First-principles data

Calculations on Rb2MnCrS4 (Fddd) with r2SCAN+rVV10 yield an energy above hull of 49 meV/atom, a cohesive energy of 3.82 eV/atom and a density of 3.11 g/cm³.